| formula | system | functional | remark | decimal log of the ratio of uptake rates on TiSi₂(001) and on HfO₂ at 150 °C | decimal log of the ratio of uptake rates on TiSi₂(001) and on HfO₂ at 250 °C |
|---|---|---|---|---|---|
| bare C54-TiSi₂(001) vs. a-HfO₂ (6.7 OH/nm²) | initial uptake of tetrakis(dimethylamido)hafnium after the inhibitor butanethiol (100 Pa; a layer with a one-molecule gap in each cell wherever it stays), precursor partial pressure 10 Pa | transition-state theory on r2SCAN+rVV10 (no better than guessing on published processes) | this method missed its lab check on sticking probabilities; first steps on ideal surfaces, not a film's selectivity; one patch of a glass that a learned potential made; the slab has a lower form; this approach missed its lab check on selectivity; uptake on HfO2 is rough; uptake on TiSi2(001) is rough | -29.4 | -25.7 |